DFT results

Compound & Space group & System & Method & Remark & Result \\
\hline
CsNa2As & No. 59 & - & HSE & - & ΔE_f -0.43 eV atom⁻¹ \\
N2S7 & P-1 & - & SG4 & doubtful: it includes the strain energy of another functional's geometry & ΔE_f 0.34 eV atom⁻¹ \\
V9S8 & No. 1 & - & r²SCAN & - & lattice constant a 6.421 Å; unit cell dimension b 6.460 Å; c-axis lattice parameter 6.508 Å; density 4.688 g/cm3; average distance from each atom to its closest neighbor 2.348 Å \\
Na2HgGeS4 & No. 121 & - & optPBE-vdW & - & electron band mass 0.22 m_e \\
ScPt5As & P4/mmm & on the lattice of YPt5As & r²SCAN & - & single-crystal elastic constant C33 224.5 GPa; single-crystal elastic constant C44 56.35 GPa; isotropic Poisson ratio (VRH) 0.332; speed of sound (longitudinal, polycrystalline) 3.963 km s⁻¹; v_t (polycrystal) 1.987 km s⁻¹; elastic Debye temperature θ_D 257.8 K \\
Hg3Bi2S2Cl8 & No. 12 & (100) biaxial strain, ε_∥ = +1.6%, ε_⊥ = 0 & rev-vdW-DF2 & - & strain energy 2.078 meV per atom; direction-averaged in-plane stress σ_ip (positive for tension) 0.960 GPa \\
ZrHfSnS6 & No. 156 & - & BEEF-vdW & - & minimum optical phonon frequency ω_min at the Γ point (imaginary modes negative) 12.44 cm^-1 \\
TiNbMo5 & No. 42 & - & r²SCAN & - & maximum distance from Ti to its first-shell neighbors 3.296 Å \\
Nb4TiC4 & No. 87 & - & r²SCAN & - & ΔE_f -0.79 eV atom⁻¹ \\
Ag5Zn4 & No. 139 & - & PET-OMat-S (machine-learned potential) & - & G_H 20.93 GPa; E_VRH 57.75 GPa; single-crystal elastic constant C11 115.9 GPa; single-crystal elastic constant C12 57.33 GPa; single-crystal elastic constant C13 71.35 GPa; single-crystal elastic constant C33 88.54 GPa \\
MnAl & No. 123 & +1.5% axial strain in the [110] direction & OFR2 & doubtful: the cell isn't fully relaxed & volume 12.9 Å3/atom \\
C10H8N2O2Se & No. 2 & - & PBEsol+D3(BJ) & - & calculated minimum direct band gap 1.694 eV \\
CO & No. 62 & 0.5 GPa & HSE06+D3 & - & volume 19.7 Å3/atom \\
Rb2BaIrO4 & No. 119 & keeping the K2BaIrO4 lattice & optPBE-vdW & - & highest spin moment of any atom 1.562 Bohr magnetons \\
V4MoSi3 & I4/mcm & - & r²SCAN & - & mean density of states in a window of roughly ±0.4 eV centred on E_F 0.671 states/eV per atom \\
Yb3InC & Pm-3m & -1% uniaxial strain along [111] & WC & doubtful: differences from other cells or methods may come from unequal k-meshes, smearings or other settings & mean density of states in a window of roughly ±0.2 eV centred on E_F 2.796 states/eV per atom \\